DFT results

O vacancy with added 2 F near the interface of amorphous HfO2 on amorphous SiO2 (model 2), 0.3 Å deep in a-HfO2, measured from interface 1 / HSE06 (remark: one site in one model; not checked against measurements) / binding energy relative to 2 separated F interstitials 5.5 Å deep in amorphous SiO2 (positive for binding), with the Fermi level at the a-HfO2 CBM 1.13 eV